First-principles data

| Compound | Space group | Case | Theory | Remark | Result |
|---|---|---|---|---|---|
| tetragonal Al2NiRu2Ti | P4mm, #99 | Mo at the Ti position (Mo_Ti), 1 of 4 replaced | r2SCAN | - | unit-cell parameter a 3.037 Å; c-axis lattice parameter 8.680 Å; average of the 14 shortest interatomic distances from the doping site 2.756 Å; ΔV/V (per-atom volumes) 0.371 % |
| δ-Ni2Al3 | P-3m1, #164 | Pd at the Al position (Pd_Al) (6-fold site), 1 of 18 replaced | mBEEF | doubtful: it includes the strain energy of another functional's geometry | energy of substitution 1.50 eV |
| Ba2AgAuSb2 | P-6m2 | - | r2SCAN+SOC | - | N(E) within ~0.4 eV of EF 0.070 states/eV per atom |
| monoclinic Sn4Ge6S2TeSe7 | Pm, #6 | - | PBEsol | - | mean Se–neighbor distance (3 nearest neighbors) 2.729 Å; mean Te–neighbor distance (3 nearest neighbors) 2.842 Å |
| β-GaSe | P63/mmc | Sn substituting for Se, 1 in 16 | r2SCAN+D3(BJ) | - | calculated E_LUMO − E_HOMO 0.000 eV |
| tetragonal Rh4YSi2 | P42/mnm, #136 | Al at the Si position (Al_Si), 1 of 8 replaced | r2SCAN | - | energy of substitution 0.67 eV |
| TiSi3O8 | P3 | N substituting for O (site 3 of 4), 1 in 24 | r2SCAN | - | unit-cell parameter a 5.200 Å; c-axis lattice parameter 8.927 Å; average of the 2 shortest interatomic distances from the doping site 1.795 Å; ΔV/V (per-atom volumes) 0.574 % |
| tetragonal Al3Rh4Ti | P4/mmm, #123 | neutral missing Rh atom (V_Rh), calculated in a cell of 32 atoms | LDA | - | N(E) within ~0.4 eV of EF 0.442 states/eV per atom |